Calculated properties

[r²SCAN+rVV10] Si(111), with one H on each top Si atom, reaction Si-H* + HfCl4 → Si-HfCl3* + HCl (ligand exchange on a hydrogen-ended surface), 1.15 nm² cell (remark: not checked against measurements): E_ads of the unreacted molecule (negative = bound) = -0.35 eV, reaction energy ΔE, separated reactants → separated products = 1.50 eV, E(adsorbed products) − E(separated reactants), before desorption = 1.35 eV, product desorption energy = 0.15 eV
[HSE06-D3(BJ)//r²SCAN+rVV10] OH-covered SiO2 (101) surface (α-cristobalite model) with 4.9 (Si-O)3Si-OH groups per nm², etch step (*O)3Si(OH) + HBr(g) → (*O)3SiBr + H2O(g) (HBr replacing OH), surface unit cell of 1.63 nm² (remark: not checked against measurements): adsorption energy E_ads prior to reaction, with negative values for exothermic adsorption = -0.42 eV, overall reaction energy, separated reactants to separated products = 0.21 eV, reaction energy ΔE = E(separated products) − E(separated reactants), best site found = 0.12 eV, energy of the adsorbed products relative to the separated reactants, before desorption = -0.36 eV, E_des of the gaseous product = 0.57 eV